First-principles data

At the DFT-r2SCAN level, Ti<sub>4</sub>Co<sub>3</sub>Cu (space group Pmmm, no. 47) shows a modulus of rigidity (G) of 73.8 GPa, a modulus of elasticity in tension of 190 GPa, a transverse contraction ratio of 0.29, a ρ of 6.58 g/cm^3, a modulus of hydrostatic compression of 152 GPa and an A^U of 0.44.